| Crystal | Symmetry | Case | Method | Result | experimental value |
|---|---|---|---|---|---|
| hexagonal CdS | - | same cell size and shape as HgS | DFT (LDA) | electron effective mass m* 0.10 m0 | unstrained CdS (P63mc): electron mass = 0.2 m_e (0 K) |
| rhombohedral Ta2Nb2WC5 | R-3m | -1% (0001) biaxial strain | DFT-PBEsol | volume per atom 11 Å³/atom | - |